Calculations on the transition state for B diffusion into Nb(110) (θ_B = 1.6 atoms/nm², between the lowest surface minimum and the lowest subsurface minimum at depth ≤ 2.15 Å) with rev-vdW-DF2 yield a vertical offset of B above the highest atoms of the clean substrate of -0.29 angstrom, a shortest B–Nb distance of 2.14 angstrom and a Bader charge on B of -1.15 e.

Calculations on the transition state for diffusion of B into the Si-terminated hexagonal MoSi2(10-11) surface (1.4 B/nm², most stable subsurface site at depth ≤ 2.15 Å ↔ most stable site at depth 2.15–4.3 Å) with rev-vdW-DF2 (remark: the saddle leads to a state with a displaced host atom) yield a vertical offset of B above the highest atoms of the clean substrate of -0.89 angstrom, a shortest B–Si distance of 1.99 angstrom, a shortest B–Mo distance of 2.20 angstrom and a Bader charge on B of -1.09 e.